Compound	Space group	Case	Method	Magnetic moment [μB per atom]
MnC2O6	R-3	sheet, 1 layer	r2SCAN	0.33
CmCl₃(0001) surface	P6₃/m	4.1 Å slab	optPBE-vdW	1.75
CoRuSc₆(100) surface	I4/mmm	4.4 Å slab	HSE06	0.26
U2SbN2	I4/mmm	(100) surface, 3.8 Å film	r2SCAN	0.61